First-principles data

monoclinic ScAl₃N₄ (Cm); r²SCAN + spin-orbit coupling; valence spin splitting 3 meV; conduction spin splitting 0.00 meV